{"formula": "Si3N4", "case": "recoiling N atom, β-Si3N4 structure, on a threefold axis, bonded to 3 Si, 182-atom cell at 0 K, kicked about 3° off the line of one of its bonds, towards that neighbour, 3° from pointing at a bonded neighbour, 87° from the c axis, on a line that passes 0.1 Å from the Si atom 1.7 Å ahead", "xc": "r2SCAN molecular dynamics", "remark": "not checked against measurements; may depend on what counts as a vacant site; there may be one vacancy fewer; a lower window of damage may have been missed", "threshold displacement energy for Frenkel pair formation (not necessarily involving the struck atom) [eV]": 53.8}
{"formula": "GaSb", "sg": "#216", "case": "Sb recoil, PKA bonded to 4 Ga, 144-atom supercell, T = 0 K, recoil about 3° off [-1-1-1] and 3° from the direction to a bonded neighbor, impact parameter 0.1 Å with the Ga atom 2.6 Å ahead", "xc": "r2SCAN molecular dynamics", "remark": "not checked against measurements", "displacement threshold energy E_d for creating a stable defect of any kind [eV]": 7.93, "threshold displacement energy for Frenkel pair formation (not necessarily involving the struck atom) [eV]": 7.93}
{"formula": "MgO", "sg": "#225", "case": "Mg recoil, primary knock-on atom with 6 bonds to O, initial velocity along [-1 -0.88 -0.23], 42° from head-on with a bonded neighbor, aimed 0.6 Å wide of the Mg atom 2.9 Å ahead, 184-atom system at 0 K", "xc": "r2SCAN molecular dynamics", "remark": "this method missed its lab check in oxides; may depend on the cell's size, as an interstitial ended nearer an image of its vacancy", "displacement threshold energy E_d for creating a stable defect of any kind [eV]": 70.8, "threshold displacement energy for Frenkel pair formation (not necessarily involving the struck atom) [eV]": 70.8}